Computed values

## Ca₂Pd₄AgSb₃ (space group #115)
r2SCAN results
calculated E_gap: 0.0 eV

## Gd₇YO₁₂ (space group #24)
r²SCAN shifted to the HSE06 gap results
direct absorption onset at α = 1 μm⁻¹: 5.35 eV
calculated energy difference ΔE (absorption onset minus band gap): 0.15 eV
direct absorption onset at α = 10 μm⁻¹: 5.93 eV
direct contribution to the absorption coefficient at 589 nm: 0.00 per μm
theoretical maximum power conversion efficiency of a 0.5 μm thick solar cell from direct absorption: 0.0 %

## Zn2CoO4 (space group P4122)
HSE06 results
calculated minimum vertical gap between the valence and conduction bands: 2.31 eV

## NpAm₂N₄ (space group #55)
r2SCAN results
nearest-neighbour Np–N distance: 2.04 Å
nearest-neighbour Am–N distance: 2.37 Å

## MnNiPt₃ (space group #63)
r2SCAN results
average net Bader charge per Mn atom: 1.05 e
average net Bader charge per Ni atom: 0.36 e
average net Bader charge per Pt atom: -0.47 e

## C₁₁H₁₁ClNO₅Re (space group #7)
r²SCAN+rVV10 results
abs(CQ) for Re: 821 MHz
Re NQR frequency ν_NQR (highest line): 218 MHz
EFG tensor eigenvalue Vzz for Cl: 12.3 ×10²¹ V/m²
ηQ(Cl): 0.12
abs(CQ) for Cl: 24.2 MHz
Cl NQR frequency ν_NQR (highest line): 12.1 MHz

## Sr₃BiTe₄ (space group #139)
r²SCAN+rVV10 results
optical dielectric constant (real part, 633 nm): 3.7
ε2 at 633 nm: 0.23

## GdInI (space group #164)
r²SCAN+rVV10 shifted to the HSE06 gap results
n(E ⊥ c) at 589 nm: 2.37
refractive index at 589 nm for light polarized along c: 3.47

## Y2AgC (space group P21/m)
r2SCAN results
occupation n_4d per Y atom: 1.9
occupation n_4d per Ag atom: 9.8
centroid of the occupied Ag 4d PDOS (EF = 0): -5.12 eV
occupation n_2p per C atom: 3.4
centroid of the occupied C 2p PDOS (EF = 0): -1.89 eV

## Mg₇NiSi₄O₁₆ (space group #2)
r²SCAN+U results
calculated minimum vertical gap between the valence and conduction bands: 4.84 eV

## SmCo₂Si₂ (space group #139)
r2SCAN results
remark: metallic, and in good metals electrons carry most of the heat
bulk/shear modulus ratio: 1.44
longitudinal speed of sound: 6.31 km/s
transverse speed of sound: 3.79 km/s
mean sound velocity vm: 4.19 km/s
θD: 507 K
minimum lattice thermal conductivity: 1.3 W m-1 K-1

## SrNiPaS₃ (space group #63)
r2SCAN results
effective hole mass parallel to a: 0.78 m0
b-axis hole effective mass: 2.7 m0
effective mass of holes in the c direction: 3.6 m0